First-principles data

| formula | space group | system | method | result |
|---|---|---|---|---|
| HfMoO4 | I4_1/amd, #141 | Cr_{Mo}, 1 in every 4 substituted | DFT (r2SCAN) | net spin magnetization integrated over the cell 8 μB; max. atomic spin moment ms 2.283 μB |
| (101) TaPt surface | P4/mmm, #123 | film thickness 13.8 Å | HSE12s | work function 4.9 eV |
| (100) ordered Cd0.6Hg0.4Te surface | Imm2, #44 | film thickness 4.6 Å | hybrid DFT (HSE06) | electron affinity χ 3.3 eV |
| La2IrGe3 | P6/mmm, #191 | K_{La} (next to 12 Ge), 1 in every 8 substituted | DFT (r2SCAN) | ΔE_sub 2.6 eV |
| NbS | P-3m1 | Cd substituting for Nb, 1 in 18 | DFT (r2SCAN) | density of states within about 0.4 eV of the Fermi energy 0.550 states/eV per atom |
| NiAl7 | Fm-3m, #225 | Sn_{Al} (next to 12 Al), 1 in every 28 substituted | PET-OMat-S (machine-learned potential) | ΔE_sub 1.2 eV |
| NbV3O10 | Pm, #6 | - | HSE06+D3 | calculated electronic band gap 3.1 eV |
| Si2CN4 | Aea2, #41 | Ni_{Si}, 25% Ni doping | hybrid DFT (HSE06) | calculated maximum bandgap in the neighbourhood of the Fermi energy 3.361 eV; calculated E_LUMO − E_HOMO 0.293 eV; max. atomic spin moment ms 1.833 μB |